crystal, space group, case, theory, thermopower at n = 10¹⁹ cm⁻³ and T = 300 K with a scattering rate proportional to the density of states [μV/K], thermopower at 300 K for 10¹⁹ cm⁻³ hole doping with a scattering rate proportional to the density of states [μV/K]
ordered GeTe0.75S0.25, R3m, "temperature: 300, bands: hse06, doping: 19", "Boltzmann transport with scattering in proportion to the density of states (r2SCAN's bands fitted to HSE06's, with spin-orbit coupling)", -193, 37
half-Heusler PtLuSb, F-43m, "temperature: 300, bands: hse06, doping: 19", "Boltzmann transport with scattering in proportion to the density of states (r2SCAN's bands fitted to HSE06's, with spin-orbit coupling)", 14, 111
potassium thallium antimonide K2TlSb, Fm-3m, "temperature: 300, bands: hse06, doping: 19", "Boltzmann transport with scattering in proportion to the density of states (r2SCAN's bands fitted to HSE06's, with spin-orbit coupling)", -119, 378
β-Li3N, -, "temperature: 300, bands: hse06, doping: 19", "Boltzmann transport with scattering in proportion to the density of states (r2SCAN's bands fitted to HSE06's, with spin-orbit coupling)", -184, 410